Formula & Space group & Case & Method & Remark & Result & experimental value \\
\hline
Pd3NiSi8 & Pmmm & - & DFT (PBEsol) & - & electronic density of states near the Fermi level (within about 0.4 eV) 0.311 states/eV per atom & - \\
Mo$_{3}$NbS$_{8}$ & Imm2, #44 & -1% biaxial strain in the (001) plane & DFT (PBE) & doubtful & electronic density of states near the Fermi level (within about 0.4 eV) 0.236 states/eV per atom & - \\
C$_{3}$Ge$_{3}$Si$_{4}$Sn$_{2}$ & P3m1, #156 & at 1 GPa & vdW-DF-cx & - & electronic density of states near the Fermi level (within about 0.4 eV) 0.263 states/eV per atom & - \\
Al$_{3}$O$_{4}$ & Fd$\bar{3}$m, #227 & - & DFT (PBEsol) & doubtful & electronic density of states near the Fermi level (within about 0.4 eV) 0.238 states/eV per atom & - \\
GeHfSiTi & Pm, #6 & - & DFT (PBEsol) & - & electronic density of states near the Fermi level (within about 0.4 eV) 0.524 states/eV per atom & - \\
Co$_{4}$MnP$_{4}$W$_{3}$ & Pm, #6 & -0.8% biaxial strain in the (010) plane & DFT (PBEsol) & - & electronic density of states near the Fermi level (within about 0.4 eV) 0.724 states/eV per atom; electron spin polarization in an energy window around E$_{F}$ 1.58 %; maximum local spin moment 2.303 Bohr magnetons; strain energy per atom 1.663 meV/atom & - \\
N$_{7}$Ti$_{4}$Zr$_{3}$ & C2/m, #12 & - & DFT (PBEsol) & - & electronic density of states near the Fermi level (within about 0.4 eV) 0.400 states/eV per atom; polycrystalline shear modulus in the Voigt-Reuss-Hill approximation 170.1 GPa; Young's modulus (Voigt–Reuss–Hill average) 422.8 GPa & - \\
W3TaS4Se4 & P3m1 & -0.8% biaxial strain in the (0001) plane & GFN1-xTB (tight binding) & - & electronic density of states near the Fermi level (within about 0.4 eV) 0.292 states/eV per atom; strain energy per atom 1.511 meV/atom; average in-plane normal stress (+ tensile, − compressive) -1.682 GPa & - \\
C$_{5}$Nb$_{3}$W$_{3}$ & Cm, #8 & +1.6% biaxial strain in the (001) plane, other dimensions held & DFT (r2SCAN) & - & electronic density of states near the Fermi level (within about 0.4 eV) 0.391 states/eV per atom; strain energy per atom 10.29 meV/atom; average in-plane normal stress (+ tensile, − compressive) 8.640 GPa & - \\
Fe & I4/mmm, #139 & -3% biaxial strain in the (100) plane & DFT (PBEsol) & - & electronic density of states near the Fermi level (within about 0.4 eV) 1.319 states/eV per atom; maximum local spin moment 1.222 Bohr magnetons & unstrained Fe (γ (fcc)): ordered moment 0.7 μB (for Fe, precipitates in fcc copper, 1.5-4.6 K, neutron diffraction) \\
Al$_{7}$Cu$_{2}$Ru$_{5}$ & P4/mmm, #123 & - & DFT (r2SCAN) & doubtful: the average over energy may be far from the value at the Fermi level itself, and can even change the other way & electronic density of states near the Fermi level (within about 0.4 eV) 0.443 states/eV per atom & - \\
Ge$_{3}$Sn & Cm, #8 & - & DFT (PBE) & - & electronic density of states near the Fermi level (within about 0.4 eV) 0.106 states/eV per atom & - \\
MoNb$_{3}$S$_{7}$Se & P3m1, #156 & +1.5% biaxial strain in the (0001) plane, other dimensions held & GFN1-xTB (tight binding) & - & electronic density of states near the Fermi level (within about 0.4 eV) 0.746 states/eV per atom; strain energy per atom 3.824 meV/atom; average in-plane normal stress (+ tensile, − compressive) 2.144 GPa & - \\
Co$_{4}$Fe$_{7}$Ni$_{3}$ & P4/mmm, #123 & - & DFT (PBE) & - & electronic density of states near the Fermi level (within about 0.4 eV) 1.046 states/eV per atom; electron spin polarization in an energy window around E$_{F}$ -69.66 %; maximum local spin moment 2.705 Bohr magnetons & - \\
Al$_{5}$Co$_{4}$NbTi$_{2}$ & Pm, #6 & -1.5% biaxial strain in the (100) plane & DFT (r2SCAN) & - & electronic density of states near the Fermi level (within about 0.4 eV) 0.705 states/eV per atom & - \\
CuO$_{3}$Zn$_{2}$ & P6$_{3}$mc, #186 & - & r²SCAN+D3(BJ) & doubtful & electronic density of states near the Fermi level (within about 0.4 eV) 0.493 states/eV per atom & - \\
InLa$_{2}$Ru$_{6}$Si$_{3}$ & Pmm2, #25 & - & SCAN & - & electronic density of states near the Fermi level (within about 0.4 eV) 0.742 states/eV per atom & - \\
NiMn2Se4 & Fd-3m & - & DFT (PBE) & doubtful & electronic density of states near the Fermi level (within about 0.4 eV) 0.545 states/eV per atom; electron spin polarization in an energy window around E$_{F}$ 33.11 %; maximum local spin moment 3.301 Bohr magnetons & - \\
IrNi$_{7}$Si$_{8}$ & Cm, #8 & at 4 GPa & DFT (PBEsol) & - & electronic density of states near the Fermi level (within about 0.4 eV) 0.258 states/eV per atom & - \\
C$_{4}$Ge$_{4}$Si$_{7}$Sn & P3m1, #156 & - & optB88-vdW & - & electronic density of states near the Fermi level (within about 0.4 eV) 0.275 states/eV per atom & - \\
GeIr$_{4}$Pd$_{4}$Si$_{7}$ & Pm, #6 & +4.5% shear strain between [010] and [001] & PW91 & - & electronic density of states near the Fermi level (within about 0.4 eV) 0.236 states/eV per atom & - \\
Co11Pd3 & P3m1 & - & DFT (PBEsol) & - & electronic density of states near the Fermi level (within about 0.4 eV) 0.907 states/eV per atom; electron spin polarization in an energy window around E$_{F}$ -61.73 %; maximum local spin moment 1.846 Bohr magnetons & - \\
C$_{3}$Ta$_{2}$Zr & C2/c, #15 & - & SCAN & - & electronic density of states near the Fermi level (within about 0.4 eV) 0.272 states/eV per atom & - \\
AlC$_{2}$Ta$_{3}$ MAX phase & - & - & r²SCAN+rVV10 & - & electronic density of states near the Fermi level (within about 0.4 eV) 0.181 states/eV per atom & - \\